Simulation summary

Nb₂RhAu (space group P4/mmm) by r²SCAN -> EFG tensor eigenvalue Vzz for Nb -0.34 ×10²¹ V/m², Nb NQCC (absolute value) 2.63 MHz, max. NQR freq. (Nb) 0.439 MHz
Sc4HfAu5 (space group P4/mmm) by r²SCAN -> Curie temperature (Tc) 107 K
SrBi₂O₆ (space group P3̄1m), W at the Bi position, in equilibrium with the phases into which the crystal would decompose by r2SCAN with HSE06 band edges -> defect formation enthalpy with the Fermi energy at midgap 0.35 eV
Ti2Pt9Au (space group P4/mmm) by r²SCAN -> Au NQCC (absolute value) 80.7 MHz, max. NQR freq. (Au) 40.4 MHz
PdAgAu (space group C2/m) by r²SCAN -> EFG tensor eigenvalue Vzz for Au 5.32 ×10²¹ V/m², asymmetry parameter of the electric field gradient at Au 0.24, Au NQCC (absolute value) 70.4 MHz, max. NQR freq. (Au) 35.5 MHz
Fm-3m PbSe(100) on Fm-3m NiO(100) by r2SCAN+rVV10 with HSE06 band edges (remark: this method missed its lab check) -> CBM of PbSe relative to NiO -3.28 eV
Ba₂Sn₃O₈ (space group C2/m), La at the Ba position, in the growth that favours it most by r2SCAN with HSE06 band edges (remark: further charges may be stable) -> formation energy (charge +1, Fermi level at VBM) -2.59 eV
La5AuZn2 (space group I4/mcm) by r²SCAN -> EFG tensor eigenvalue Vzz for Au -9.04 ×10²¹ V/m², asymmetry parameter of the electric field gradient at Au 0.00, Au NQCC (absolute value) 120 MHz, max. NQR freq. (Au) 59.8 MHz
BaTaF₇ (space group Pa3̄), Hf at the Ta position, in the growth that favours it most by r2SCAN with HSE06 band edges -> defect formation enthalpy with the Fermi energy at midgap -0.46 eV
Ti₃V₂W(PO₄)₆ (space group R3) by r2SCAN+U shifted to the HSE06 gap -> direct absorption coefficient at 589 nm 3.5 per μm
BaY₄Si₅O₁₇ (space group P2₁/m), Y antisite on the Ba site by r2SCAN with HSE06 band edges -> (0/−) CTL above the VBM 6.23 eV, (0/−) CTL below the CBM 0.41 eV
C₁₆H₁₂F₃NO₃ (space group P1̄) by r2SCAN+rVV10 shifted to the HSE06 gap -> Abbe number (νd) 5.0